Simulation summary

| Crystal | Symmetry | Case | Functional | Remark | ΔE_f [eV per atom] |
|---|---|---|---|---|---|
| TaWCo3Cu | R3m | - | DFT-LDA | doubtful: it includes the strain energy of another functional's geometry | 0.01 |
| LaNiCuSi2 | P4/nmm | - | DFT-LDA | doubtful: it includes the strain energy of another functional's geometry | -0.73 |
| C10H4F2O2S | #62 | - | rVV10 | - | -0.34 |
| BaAg2AlSe4 | I-42m | - | rMS-RPBEl | doubtful: it includes the strain energy of another functional's geometry | -0.83 |
| Mn4NiAl5 | #123 | - | PET-OMat-S (machine-learned potential) | - | -0.37 |
| Mg3ZnN2O | #123 | - | TM | - | -1.15 |
| SrLaRu2Si2 | #99 | - | DFT (PBEsol) | - | -0.68 |
| Co4PtNiAl2 | #65 | - | MACE-MPA-0 (machine-learned potential) | - | -0.30 |
| Ir4BSi | C2/m | - | HSE06 hybrid DFT | - | -0.32 |
| VMo3SSe7 | #6 | - | r2SCAN+rVV10 | doubtful: it includes the strain energy of another functional's geometry | -0.79 |
| TiNi4In3 | #139 | - | DFT (PBEsol) | - | -0.27 |
| MgAl2GeO6 | #148 | - | BLYP | - | -2.61 |
| Ag2InBiI6 | #146 | - | r2SCAN meta-GGA | - | -0.55 |
| CH7N7O4 | #7 | - | r2SCAN+D3(BJ) | - | -0.20 |
| Cd2HgZnTe4 | #6 | - | MACE-MPA-0 (machine-learned potential) | - | -0.41 |
| WMo2S2Se2Te2 | #156 | - | r2SCAN+rVV10 | - | -0.62 |
| Ti2InGe | #123 | - | AM05 | doubtful: it includes the strain energy of another functional's geometry | -0.38 |
| C12H16CdN2Se8 | #12 | - | TM | doubtful: it includes the strain energy of another functional's geometry | 0.08 |
| PdGaF6 | #2 | - | r2SCAN meta-GGA | - | -2.10 |
| VTe5 | #63 | - | DFT (PBEsol) | doubtful: it includes the strain energy of another functional's geometry | -0.08 |
| Hf4Co2NiIr | #25 | - | DFT (PBEsol) | - | -0.57 |
| Pb3MgSnSe5 | #166 | R-3m site ordering, fraction of unlike pairs = 33% | DFT (PBEsol) | - | -0.64 |
| NbSiSe | #129 | - | HSE06+D3(BJ) | doubtful: it includes the strain energy of another functional's geometry | -0.80 |
| Co3Pt2Cu | #12 | - | optPBE-vdW | doubtful: it includes the strain energy of another functional's geometry | -0.04 |
| LaLu5IrSe2 | Amm2 | - | BEEF-vdW | doubtful: it includes the strain energy of another functional's geometry | -0.77 |
| CaLiGe | P63/mmc | - | DFT-LDA | - | -0.51 |
| Pt3AgGa2 | #123 | - | optB88-vdW | doubtful: it includes the strain energy of another functional's geometry | -0.34 |
| CuIn2BiSe2 | I-4m2 | - | PET-MAD-S 1.6 (machine-learned potential) | - | -0.33 |
| AgCl4 | #12 | - | PET-MAD-S 1.6 (machine-learned potential) | doubtful: it includes the strain energy of another functional's geometry | -0.28 |
| RbGaBiH | #156 | - | DFT (PBEsol) | - | -0.26 |
| TaRh | #129 | - | WC | doubtful: it includes the strain energy of another functional's geometry | -0.40 |
| Hg3ZnSe2Te2 | #25 | - | r2SCAN+SOC | - | -0.34 |